Calculated properties

bare Ir(111), surface Ir atom (bonded to 9 Ir, and to O of the adsorbate; 0.1 Å above the adsorbate-free surface's top heavy atom; one of 2 alike) beside the adsorbed product of the step OMe* → H2C=O* + H* (earlier: OMe is adsorbed alone), coverage 0.98 per nm²
functional: PBEsol ΔSCF on r2SCAN+rVV10 geometries
remark: the product may have lower forms
Ir 4f7/2 core-level binding energy (CLBE, Fermi-level reference, aligned to one measured peak): 60.60 eV
Ir 4f7/2 chemical shift referenced to the substrate's own Ir 4f7/2 line: -0.21 eV